HSE06+D3(BJ) run on InSiTe₃ (R3̄, no. 148) (remark: doubtful) finished: directional harmonic mean hole mass ⟨1/m_h*⟩⁻¹ = 0.383 m0
WC run on AuHRb₂ (R3̄m, no. 166) finished: directional harmonic mean hole mass ⟨1/m_h*⟩⁻¹ = 0.528 m0, Voigt–Reuss–Hill shear modulus = 4.89 GPa, Young's modulus (Voigt–Reuss–Hill average) = 13.08 GPa, elastic stiffness constant C11 = 16.23 GPa, elastic stiffness constant C12 = 9.82 GPa
SG4 run on Cu₃GaIn₂O₆ (C2/m, no. 12) (remark: doubtful) finished: directional harmonic mean hole mass ⟨1/m_h*⟩⁻¹ = 6.301 m0
rSCAN run on GaGeK (P6₃/mmc, no. 194) finished: directional harmonic mean hole mass ⟨1/m_h*⟩⁻¹ = 0.072 m0
PBEsol+U run on Co₄P₄SSe₃ (R3, no. 146) finished: directional harmonic mean hole mass ⟨1/m_h*⟩⁻¹ = 0.313 m0, Voigt–Reuss–Hill shear modulus = 121.9 GPa, Young's modulus (Voigt–Reuss–Hill average) = 289.3 GPa, highest Gamma-point phonon wavenumber of the calculated cell = 438.6 cm^-1, mixing energy relative to CoPS and CoPSe in the P213 structure = 10.67 meV/atom, Poisson's ratio (Hill) = 0.187
TASK run on RbLi2As (Fm-3m) finished: directional harmonic mean hole mass ⟨1/m_h*⟩⁻¹ = 0.391 m0
MS-PBEl run on CdKLiO₂ (P3m1, no. 156) finished: directional harmonic mean hole mass ⟨1/m_h*⟩⁻¹ = 1.052 m0
N12 run on B4PBiSb2 (R3m) (remark: doubtful: the gap is so narrow that the bands may be inverted) finished: directional harmonic mean hole mass ⟨1/m_h*⟩⁻¹ = 0.209 m0
r2SCAN run on BrCaI₂K (P1, no. 1) (remark: doubtful) finished: directional harmonic mean hole mass ⟨1/m_h*⟩⁻¹ = 1.569 m0
rVV10 run on AsCa₃Na₃Sb₂ (P6̄2m, no. 189) finished: directional harmonic mean hole mass ⟨1/m_h*⟩⁻¹ = 0.258 m0, Voigt–Reuss–Hill shear modulus = 24.51 GPa, Young's modulus (Voigt–Reuss–Hill average) = 59.50 GPa, elastic stiffness constant C11 = 64.64 GPa, elastic stiffness constant C12 = 18.29 GPa
TASK run on RbMg4P3 (P4/mmm) (remark: doubtful) finished: directional harmonic mean hole mass ⟨1/m_h*⟩⁻¹ = 0.933 m0
PBEsol run on Rb4MgP2 (R-3m) finished: directional harmonic mean hole mass ⟨1/m_h*⟩⁻¹ = 2.119 m0, Voigt–Reuss–Hill shear modulus = 6.77 GPa, Young's modulus (Voigt–Reuss–Hill average) = 17.65 GPa, elastic stiffness constant C11 = 25.98 GPa, elastic stiffness constant C12 = 9.80 GPa
r2SCAN run on NaSSbSe (R3m, no. 160) finished: directional harmonic mean hole mass ⟨1/m_h*⟩⁻¹ = 0.728 m0
r2SCAN run on Hg₂S₃Se₂Zn₃ (R3m, no. 160) finished: directional harmonic mean hole mass ⟨1/m_h*⟩⁻¹ = 0.255 m0
mTASK run on MgHgZnSe3 (P3m1) finished: directional harmonic mean hole mass ⟨1/m_h*⟩⁻¹ = 0.356 m0
BEEF-vdW run on Bi₄SSeTe₄ (Pm, no. 6) finished: directional harmonic mean hole mass ⟨1/m_h*⟩⁻¹ = 0.515 m0
MS-B86bl run on Rb₄SSe (P4/mmm, no. 123) (remark: doubtful) finished: directional harmonic mean hole mass ⟨1/m_h*⟩⁻¹ = 3.429 m0
r2SCAN run on KGaO2 (I-42d) finished: directional harmonic mean hole mass ⟨1/m_h*⟩⁻¹ = 2.117 m0
r²SCAN+D3(BJ) run on At₂I (C2, no. 5) finished: directional harmonic mean hole mass ⟨1/m_h*⟩⁻¹ = 1.455 m0, Voigt–Reuss–Hill shear modulus = 4.58 GPa, Young's modulus (Voigt–Reuss–Hill average) = 12.01 GPa, Poisson's ratio (Hill) = 0.311
mBEEF run on RbMgRhH6 (F-43m) (remark: doubtful) finished: directional harmonic mean hole mass ⟨1/m_h*⟩⁻¹ = 4.522 m0
PBEsol run on Sr2H2BrI (P4mm) finished: directional harmonic mean hole mass ⟨1/m_h*⟩⁻¹ = 0.613 m0, Voigt–Reuss–Hill shear modulus = 18.57 GPa, Young's modulus (Voigt–Reuss–Hill average) = 45.96 GPa, elastic stiffness constant C11 = 68.60 GPa, elastic stiffness constant C12 = 18.51 GPa
PBEsol run on Mg₄S₂SeTe (P4mm, no. 99) (remark: doubtful) finished: directional harmonic mean hole mass ⟨1/m_h*⟩⁻¹ = 0.444 m0
r²SCAN+D3(BJ)-ATM run on Zn5HgO6 (C2/m) (remark: doubtful: the gap is so narrow that the bands may be inverted) finished: directional harmonic mean hole mass ⟨1/m_h*⟩⁻¹ = 0.995 m0
LDA run on Rb2K3AuO2Te (Pmm2) (remark: doubtful) finished: directional harmonic mean hole mass ⟨1/m_h*⟩⁻¹ = 1.887 m0
r2SCAN run on Bi₂LaNaO₆ (R3, no. 146) finished: directional harmonic mean hole mass ⟨1/m_h*⟩⁻¹ = 1.112 m0
r²SCAN+D3(BJ)-ATM run on Br₄ClNbRb₂Se (I4mm, no. 107) (remark: doubtful) finished: directional harmonic mean hole mass ⟨1/m_h*⟩⁻¹ = 1.251 m0
PBEsol run on AgCsH₂I₄ (I422, no. 97) (remark: doubtful) finished: directional harmonic mean hole mass ⟨1/m_h*⟩⁻¹ = 0.457 m0
LDA run on AlB₂GaInN₅ (Cm, no. 8) finished: directional harmonic mean hole mass ⟨1/m_h*⟩⁻¹ = 0.966 m0
LDA run on Cl₈GeSi₃ (Pm, no. 6) finished: directional harmonic mean hole mass ⟨1/m_h*⟩⁻¹ = 0.628 m0, highest Gamma-point phonon wavenumber of the calculated cell = 612.3 cm^-1, mixing energy relative to SiCl₂ and GeCl₂ in the Pnma structure = 1.287 meV/atom
r2SCAN run on CaS₅Zn₄ (I4̄m2, no. 119) finished: directional harmonic mean hole mass ⟨1/m_h*⟩⁻¹ = 0.870 m0
PBEsol run on Mg2AgAlTe4 (I-42m) finished: directional harmonic mean hole mass ⟨1/m_h*⟩⁻¹ = 0.378 m0, Voigt–Reuss–Hill shear modulus = 13.69 GPa, Young's modulus (Voigt–Reuss–Hill average) = 37.06 GPa, elastic stiffness constant C11 = 53.87 GPa, elastic stiffness constant C12 = 36.65 GPa
r2SCAN run on BiNa₂O₆Ta (R3, no. 146) finished: directional harmonic mean hole mass ⟨1/m_h*⟩⁻¹ = 3.697 m0